Task: estimate the HSE06 hybrid DFT result for a defect pair of Y substituting for Hf and Y substituting for Hf (Y_Hf–Y_Hf) in hafnium(IV) oxide (HfO₂) in Pca2₁ (charge -1, spin 1/2, about C1 symmetry, nucleus: O with 2 Hf at 2.12 to 2.15 Å, 1 O at 2.37 Å and 1 Y at 2.38 Å, with the most spin) (remark: this charge is never the stable one; the electron may be partly the host's own).
Answer: net p spin on the atom (in its PAW sphere) 0.558 electrons